DFT results

near-interface C_O plus H in an a-SiO₂/a-InGaZnO₄ stack, in the amorphous InGaZnO₄, 6.4 Å away from interface 2 by r²SCAN (remark: one site in one model; one charge is only metastable; includes a wider rearrangement of the stack; an unsure charge correction; its depth differs with its charge; the same calculation in HSE06 missed its lab check) -> transition level above valence band of amorphous InGaZnO4 (+7/+6) 3.23 eV, transition level above valence band of amorphous InGaZnO4 (+5/+4) 3.36 eV
an O vacancy with added N near the interface of amorphous Al2O3 on amorphous InGaZnO4, 1.5 Å into the amorphous InGaZnO4 from interface 1 by TASK (remark: one site in one model; the glass itself may hold the carrier; the passivant doesn't stay bonded at the defect; the defect moves or rebonds away from this site; a nearby site is lower; a lower state of another sort isn't counted; includes a wider rearrangement of the stack; its depth differs with its charge; the same calculation in HSE06 missed its lab check) -> transition level above valence band of amorphous InGaZnO4 (+5/+4) 0.47 eV